Calculated properties

At the GGA-PBE level, ordered Mo0.5W0.5O3 (space group No. 123) (remark: doubtful: the gap is so narrow that the bands may be inverted) shows a hole effective mass (harmonic mean over directions) of 1.882 m_e.
At the HSE06@PBE level, α-MgCl2 (space group No. 166) (at 2 GPa) shows a computed E_g of 7.03 eV. Experiment gives MgCl2 (R-3m) at ambient pressure a band gap of 9.2 eV.
At the rev-vdW-DF2 level, SnZnO2 (space group No. 99) shows a lattice parameter along the a axis of 3.882 Å, a c of 4.583 Å, a mass density of 5.195 g/cm³ and a mean nearest-neighbour (NN) spacing of 2.073 Å.
According to B3LYP, GaB7N8 (space group No. 44) (at 1.5 GPa) has a computed E_g of 2.67 eV.
At the GGA-PBEsol level, Ge2SiN4 (space group No. 11) shows a min. Si–1NN distance of 1.734 Å and a first-shell Si bond distance (max.) of 1.769 Å.
According to GGA-PBEsol, SnSi2Ge3 (space group No. 21) (-1% biaxial strain in the (001) plane) has a lattice parameter along the a axis of 5.672 Å, a b-axis lattice constant of 17.00 Å, a c of 5.789 Å, a mass density of 4.673 g/cm³, a mean nearest-neighbour (NN) spacing of 2.442 Å and a min. Ge–1NN distance of 2.408 Å.
According to rVV10, BN (space group No. 194) has a B_0 of 135 GPa. When BN (P63/mmc) is measured, the bulk modulus is 36.5 GPa (hexagonal).
At the r2SCAN+rVV10 level, ordered CuS0.5Se0.5 (space group No. 187) shows an average DOS within approximately ±0.2 eV of the Fermi level of 0.695 states/eV per atom, a mean magnitude of the group velocity on the Fermi surface of 4.389 10⁵ m/s, an elastic constant C11 of 134.5 GPa, an elastic constant C12 of 108.4 GPa, an elastic constant C13 of 93.10 GPa and an elastic constant C33 of 136.8 GPa.
At the MACE-MPA-0 (machine-learned potential) level, TiSn2SiO8 (space group No. 35) shows a Hill-averaged shear modulus G_H of 111.8 GPa, a polycrystalline Young's modulus (Hill) of 282.6 GPa, a ν (Hill average) of 0.264, a v_L (polycrystal) of 7.859 km s⁻¹, a v_t (polycrystal) of 4.448 km s⁻¹ and a Debye temperature from elastic wave velocities of 666.1 K.
According to r²SCAN, ordered Sn0.2Si0.8C (space group No. 82) has a hole effective mass (harmonic mean over directions) of 0.465 m_e.
According to GGA-PBE, ordered Sc0.25Ga0.5Al0.25N (space group No. 6) (-2% uniaxial strain along [010]) has a cell volume per atom of 12.1 A^3/atom.
According to GGA-PBEsol, ordered Hf0.5Ti0.5TaNbC3 (space group No. 156) (+2.4% uniaxial strain along [0001]) has a cell volume per atom of 11.1 A^3/atom.